Calculations on 1T-VTe2 (P-3m1) (no spin) with r2SCAN+D3(BJ) yield a calculated energy gap of 0.00 eV.

With rSCAN, we obtain for NbTe4 (P4/mcc) (uniaxially strained by +1.5% along [001]) a calculated energy gap of 0.00 eV. In the lab, unstrained NbTe4 (P4/mcc) shows a band gap of 0 eV (metallic, no gap).

With SCAN, we obtain for Zr5TaSi4 (P4/m) (under biaxial strain of +2.4% in the (001) plane) a density of states within about 0.2 eV of the Fermi energy of 0.626 states/eV per atom.

Calculations on Ba2SBr2 (R-3m) (at the lattice parameters of Pb2SBr2) with DFT-HSE06 yield a calculated energy gap of 3.85 eV.

With DFT-r2SCAN, we obtain for PdP2 (Pa-3) a density of 5.918 g cm⁻³, a nearest-neighbor distance averaged over all atoms of 2.248 Å, a unit-cell parameter a of 5.738 Å and an average Pd-site bond length (6 nearest neighbors) of 2.412 Å. In the lab, PdP2 (monoclinic, C2/c) shows a density of 5.631 g/cm³ (single crystal, X-ray density, single-crystal X-ray diffraction).

With r2SCAN+D3(BJ), we obtain for NbSnS4 (Pmmn) an E_form of -0.66 eV atom⁻¹.

With PET-MAD-S 1.6 (machine-learned potential), we obtain for NbV3Rh12 (Im-3m) a Hill shear modulus of 137.4 GPa, a VRH-averaged elastic modulus E of 345.7 GPa, a single-crystal elastic constant C11 of 368.9 GPa, a single-crystal elastic constant C12 of 172.8 GPa, a single-crystal elastic constant C44 of 172.2 GPa and an isotropic Poisson ratio (VRH) of 0.258.

Calculations on TiCu2Al (Fm-3m) (under biaxial strain of -2.4% in the (111) plane) with DFT-r2SCAN yield a density of states within about 0.2 eV of the Fermi energy of 0.388 states/eV per atom, an avg. Fermi velocity vF of 5.407 10⁵ m/s, an E_strained − E_unstrained of 17.22 meV atom⁻¹ and a mean biaxial stress (tension positive) of -8.612 GPa.